C4H4I2 (P-1) was studied in r2SCAN+rVV10, where its bulk modulus equals 10 GPa.